HSE06 on r2SCAN geometries predicts that Hf_i at the interstitial-type Frank partial in Si [Fd-3m] (Burgers vector 1/3⟨111⟩, line along ⟨110⟩, fault plane (111), core structure: 5/7 ring, with every atom fourfold, one defect per 15.4 Å of line) (remark: not checked against measurements) has a stable q (core site, E_F − E_V = E_g/2) of 0.00 e, an equilibrium charge state q in the bulk for E_F = E_VBM + E_g/2 of 1 e, a (+1/0) transition level above the bulk valence band maximum for the defect at the dislocation core of 0.38 eV, a charge transition level ε(+3/+2) in the bulk, relative to the VBM of 0.07 eV, a charge transition level ε(+2/+1) in the bulk, relative to the VBM of 0.25 eV and a charge transition level ε(+1/0) in the bulk, relative to the VBM of 0.95 eV.

HSE06 on r2SCAN geometries predicts that P on As's site at the Ga core of the perfect 60° dislocation in As1 Ga1 [F-43m] (Burgers vector 1/2⟨110⟩, line along ⟨110⟩, glide plane (111), core structure: glide set, with a 5/7 ring and a single period, one defect per 16.0 Å of line) (remark: not checked against measurements) has a stable q (core site, E_F − E_V = E_g/2) of 0.00 e and an equilibrium charge state q in the bulk for E_F = E_VBM + E_g/2 of 0.00 e.